Computed values

MS-PBEl run on SnCuSbTe (R3m, #160) finished: density of states within about 0.2 eV of the Fermi level = 0.144 states/eV per atom
GGA-PBEsol run on AgKSbCl6 (C2, #5) (remark: doubtful: the average over energy may be far from the value at the Fermi level itself, and can even change the other way) finished: density of states within about 0.2 eV of the Fermi level = 0.641 states/eV per atom